Computed values

CsRb$_3$P$_2$Cl$_{10}$ in No. 25 | LDA | atomic volume: 27.8 Å3/atom
SrPbF$_6$ in No. 148 | r2SCAN | electron effective mass: 0.72 m_0